DFT results

PET-OMat-S (machine-learned potential) run on Ba₂CoAl (R3m, No. 160) finished: elastic constant C11 = 34.57 GPa, elastic constant C12 = 22.08 GPa, elastic constant C13 = -0.16 GPa, elastic constant C33 = 0.57 GPa, elastic constant C44 = -0.40 GPa
PET-OMat-S (machine-learned potential) run on Ca₃Al₂Se₆ (R3, No. 146) finished: elastic constant C11 = 27.25 GPa, elastic constant C12 = 18.13 GPa, elastic constant C13 = 10.59 GPa, elastic constant C33 = 44.36 GPa, elastic constant C44 = 7.19 GPa, highest zone-centre vibration of the computed cell = 389.7 cm⁻¹
SevenNet-l3i5 (machine-learned potential) run on Ba₂PtGa (R3m, No. 160) finished: elastic constant C11 = 40.30 GPa, elastic constant C12 = 22.88 GPa, elastic constant C13 = 0.10 GPa, elastic constant C33 = -0.05 GPa, elastic constant C44 = -0.04 GPa
HSE06 run on GdScCu₂O₂Te₂ (P4mm, No. 99) finished: elastic constant C11 = 165.3 GPa, elastic constant C12 = 46.58 GPa, elastic constant C13 = 49.42 GPa, elastic constant C33 = 116.8 GPa, elastic constant C44 = -6.96 GPa, largest spin moment on one atom = 6.938 μB
PBEsol run on ordered CoS₀.₅Te₀.₅ (P4̄m2, No. 115) (remark: doubtful: the cell is unstable against strain in DFT) finished: elastic constant C11 = 176.8 GPa, elastic constant C12 = 147.5 GPa, elastic constant C13 = 93.40 GPa, elastic constant C33 = 115.2 GPa, elastic constant C44 = -50.05 GPa
PET-OMat-S (machine-learned potential) run on CaAg2Se2 (I4/mmm) finished: elastic constant C11 = 92.48 GPa, elastic constant C12 = 38.44 GPa, elastic constant C13 = 32.74 GPa, elastic constant C33 = 104.4 GPa, elastic constant C44 = -5.37 GPa
PET-MAD-S 1.6 (machine-learned potential) run on LiZn₂GaPb (I4̄m2, No. 119) (remark: doubtful: the cell is unstable against strain in DFT) finished: elastic constant C11 = 31.27 GPa, elastic constant C12 = 56.64 GPa, elastic constant C13 = 32.10 GPa, elastic constant C33 = 91.87 GPa, elastic constant C44 = 6.63 GPa
PET-OMAD-S+D3(BJ) (machine-learned potential) run on Ag₂GaBSe₄ (I4̄, No. 82) finished: elastic constant C11 = 99.97 GPa, elastic constant C12 = 70.14 GPa, elastic constant C13 = 63.64 GPa, elastic constant C33 = 81.74 GPa, elastic constant C44 = -33.34 GPa
EAM (force field) run on TaCu (P6̄m2, No. 187) finished: elastic constant C11 = 75.32 GPa, elastic constant C12 = 251.8 GPa, elastic constant C13 = 53.73 GPa, elastic constant C33 = 243.6 GPa, elastic constant C44 = 27.79 GPa
PBEsol run on ZnTa₂S₆ (P4₂/mnm, No. 136) (remark: doubtful: the cell is unstable against strain in DFT) finished: elastic constant C11 = -921.2 GPa, elastic constant C12 = 1122 GPa, elastic constant C13 = 71.49 GPa, elastic constant C33 = 165.9 GPa, elastic constant C44 = 38.53 GPa
PBEsol run on RbKMgO₂ (I4mm, No. 107) finished: elastic constant C11 = 39.97 GPa, elastic constant C12 = 13.16 GPa, elastic constant C13 = 24.70 GPa, elastic constant C33 = 80.29 GPa, elastic constant C44 = -4.68 GPa
PET-OMat-S (machine-learned potential) run on KNa2BP2 (I4/mmm) (remark: doubtful: the cell is unstable against strain in DFT) finished: elastic constant C11 = 39.70 GPa, elastic constant C12 = 5.76 GPa, elastic constant C13 = 18.16 GPa, elastic constant C33 = 59.22 GPa, elastic constant C44 = -4.26 GPa
PBEsol run on Cs₃RhF₆ (R3̄, No. 148) finished: elastic constant C11 = 44.52 GPa, elastic constant C12 = 28.82 GPa, elastic constant C13 = 25.05 GPa, elastic constant C33 = 43.04 GPa, elastic constant C44 = 9.64 GPa
PBEsol run on Heusler TiPd₂Sn (Fm3̄m, No. 225) (remark: doubtful: the cell is unstable against strain in DFT) finished: elastic constant C11 = 151.7 GPa, elastic constant C12 = 176.0 GPa, elastic constant C44 = 74.13 GPa
MACE-MPA-0 (machine-learned potential) run on LaZnGe₃ (I4̄m2, No. 119) (remark: doubtful: it relaxed to a cell whose proportions differ from the given one's by over 8%) finished: elastic constant C11 = 67.77 GPa, elastic constant C12 = 57.11 GPa, elastic constant C13 = 61.68 GPa, elastic constant C33 = 84.43 GPa, elastic constant C44 = -31.17 GPa
SevenNet-l3i5 (machine-learned potential) run on VWO₂ (R3̄m, No. 166) finished: elastic constant C11 = 584.6 GPa, elastic constant C12 = 1225 GPa, elastic constant C13 = 438.1 GPa, elastic constant C33 = 1595 GPa, elastic constant C44 = -170.2 GPa